formula, symmetry, case, functional, mean density of states in a window of roughly ±0.4 eV centred on E_F [states/eV per atom]
rhombohedral Hf₂GaN, R3̄m, "tantalum incorporated on the hafnium sublattice, 1 in 14", DFT-PBEsol, 0.345
rhombohedral V₂Mo₂Al₃, R3̄m, "tantalum incorporated on the molybdenum sublattice, 1 in 8", HISS, 0.429